Simulation summary

c-In2O3, Zn_In-Hf_In complex, charge +1, spin 1/2, on the In site with 6 O at a mean 2.19 Å and the In site with 6 O at a mean 2.19 Å, about C1 symmetry, nucleus: In with 6 O at 2.12 to 2.26 Å, 2.26 Å from the atom with the most spin / r2SCAN on HSE06 geometries (remark: a lower, rearranged state exists) / NQCC of ¹¹⁵In 151 MHz / net spin within the atom's Voronoi cell -0.003 electrons